DFT results

| Formula | Space group | Functional | Result |
|---|---|---|---|
| Mo3Ta2W | Cmmm | PBEsol+DMFT | largest screened d-shell local moment in the paramagnetic phase 0.047 μB; instantaneous d-shell moment (maximum over sites) 1.726 μB; effective mass enhancement 1.057 |
| dry ice (CO2) | - | r²SCAN+D3(BJ) | theoretical Eg (direct) 7.566 eV |
| GeO4Si | I41md | DFT-r2SCAN | theoretical energy band gap 4.02 eV |
| CuGa2LiS2Se2 | C2 | HSEsol | average volume per atom 20.3 Å^3/atom |